Within r2SCAN+rVV10//rev-vdW-DF2, the reaction CH3OH* → CH3* + OH* on Mo(110) precovered with 1.1 PhMe per nm² (1.75 nm² cell) (remark: the same calculation in rev-vdW-DF2 missed its lab check on clean surfaces' barriers; any barrier to entering the layer is left out) is found to have a transition-state level on the energy profile, with the gas-phase reactant as zero of 0.05 eV.